reaction ring-C6* → chain-C6* on Si-terminated PtSi(011) (axes b < a < c), chain-C6: a chain of bare carbon atoms, ring-C6: a ring of bare carbon atoms; RPBE//rev-vdW-DF2 (remark: the surface itself rearranges); forward barrier Ea,fwd, referenced to the adsorbed reactant: 0.46 eV